Computed values

Calculations on a freestanding 1.14-nm-thick (110)-oriented thin film of copper (Fm3̄m, #225) (9 atomic planes, ordered array of 5.5 F adatoms per nm² on the upper surface) with PBEsol on rescaled r2SCAN geometries (remark: not checked against measurements) yield an E_ads per F atom (vs. ½ F₂, negative = exothermic, ZPE excluded) of -3.14 eV.